O vacancy near the interface of the (001) face of monoclinic HfO2 on amorphous SiO2, 0.8 Å into the monoclinic HfO2 from interface 2, at a site bonded to 2 Hf / HSE06 (remark: one site in one model) / net magnetic moment (spin only) in charge state -2 0.00 μ_B / smallest Hf-Hf interatomic distance across the vacant site (charge state -2) 3.05 Å / Hirshfeld spin moment of the Hf atom carrying the most spin, charge state -2 0.12 μ_B
amorphous indium gallium zinc oxide with an atomic ratio of In:Ga:Zn = 1:3:2, O atom (neighbours Ga at 1.89 Å (which has 4 O), Ga at 1.94 Å (4 O), In at 2.18 Å (5 O), Zn at 2.28 Å (4 O); 2.11 Å from the defect) at an O vacancy (charge +1; the missing O was bonded to 1 In, 1 Ga and 1 Zn; nearest metals Zn at 1.7 Å, Ga at 1.9 Å, In at 2.6 Å, Ga at 3.0 Å and Ga at 3.0 Å) / r2SCAN (remark: a learned potential made the glass; this form is never the stable one in HSE06) / local s spin magnetization inside the PAW sphere 0.008 electrons / p-orbital spin population in the atom's PAW sphere 0.039 electrons